Calculated properties

According to r²SCAN, an O atom (bonded to 2 Al at 1.70 to 1.80 Å and 1 Mo at 2.37 Å; 2.4 Å into the amorphous Al2O3 from the electrode's outer plane) in a stack of a-Al₂O₃ between molybdenum (110) contacts (remark: one small model of the interface; the stack has a lower, rebuilt form) has a ground-state Bader charge of O of -1.64 e and a change in the atom's electron count on creating its core hole, for bands within about 1 eV of the Fermi level of -0.02.